Calculated properties

## cubic diamond (C), Au(C), net charge -1, S = 1 spin state, roughly trigonal (C_3v)
HSE results
total net spin on gold atoms: 0.48 electrons
total net spin on carbon atoms: 1.52 electrons